DFT results

HSE06 hybrid DFT run on pyrochlore Y2Hf2O7 (No. 227) finished: wavenumber of the strongest Raman band above 50 cm⁻¹ at the HSE06 level = 308 1/cm, dS/dΩ of the strongest Raman line with ω > 50 cm⁻¹ (HSE06) = 132.9 10⁻⁹ per cm and steradian, HSE06 differential Raman cross section per unit volume summed over all non-LO lines above 50 cm⁻¹ = 224.3 10⁻⁹ per cm and steradian, integrated intensity of the strongest Raman mode normalized to the total spectral area, calculated with HSE06 = 59 %, HSE06 maximum zone-center phonon frequency without the non-analytical term correction = 806 1/cm